DFT results

[r2SCAN on HSE06 geometries] monoclinic ZrO2 [P21/c], Nb on Zr's site next to interstitial O, charge 0, spin 1/2, about C1 symmetry (remark: this charge is never the stable one): net spin on all the Nb atoms = 0.00 electrons, net spin on all the O atoms = 1.04 electrons, net spin on all the Zr atoms = -0.04 electrons